Crystal, Space group, Case, Functional, Remark, Result
GaCaPO, P3m1, -, PET-MAD-S 1.6 (machine-learned potential), -, mean lattice thermal conductivity at 300 K 11.84 W/(m K); lattice thermal conductivity across the c axis at 300 K 12.35 W/(m K); lattice thermal conductivity along the c axis at 300 K 10.84 W/(m K); mean lattice thermal conductivity at 300 K with a single isotope of each element 12.04 W/(m K)
CrS, P63/mmc, -, r2SCAN+rVV10, not the ground state; doubtful, mean Fermi velocity 2.941 10⁵ m/s
PbW5, Cmmm, -, r²SCAN, -, formation energy 0.60 eV/atom
TaTiN2, Pmmn, -, OFR2, -, density of states within about 0.2 eV of the Fermi level 0.392 states/eV per atom
PbBaS2, Pm, -, PBEsol, without LO-TO splitting, highest zone-center phonon 207 cm-1
CdPb4STe4, R3m, -, PBEsol, -, bulk modulus 50 GPa
VMo2C2, R-3m, -, MS1, -, density of states within about 0.2 eV of the Fermi level 0.507 states/eV per atom
Ti3S3Se2Te, R3, +2.4% uniaxial strain along [0001], r²SCAN, -, calculated band gap 0.00 eV